First-principles data

The reaction CH3(g) + H* → CH4(g) (abstraction by a radical) at a surface Si atom on H-covered Si(001)-2×1 (2.36 nm² cell) was studied in r²SCAN+rVV10, where its change in outward dipole moment per cell from the initial surface to the transition state equals 0.08 e Å, its Hirshfeld atomic charge q of the Si reaction center at the transition state equals 0.06 e, its Hirshfeld atomic charge q of the H reaction center at the transition state equals -0.06 e, its Hirshfeld atomic charge q of the C reaction center at the transition state equals -0.10 e and its reaction-induced change in the cell's outward surface dipole, with any gaseous byproduct removed, relative to the surface before the step equals -0.01 e Å.